Simulation summary

Crystal & Symmetry & Method & na(589 nm) & Refractive index for 589 nm light polarised parallel to the b-axis & Refractive index for 589 nm light polarised parallel to the c-axis \\
\hline
CdK₂F₄ & Pbam, #55 & r2SCAN shifted to the HSE06 gap & 1.45 & 1.45 & 1.46 \\